Computed values

HSE06 gives Sn2Ge2SSe3 (R3m) a calculated band gap of 0.41 eV. HSE06 gives Ag₂La (I4/mmm) a calculated band gap of 0.00 eV. HISS gives PdCaSb₂O₆ (R3) (on the lattice of CaPdBi2O6) a calculated band gap of 2.59 eV. HSE06 gives Ge₃SSeTe₄ (P3m1) a calculated band gap of 0.00 eV.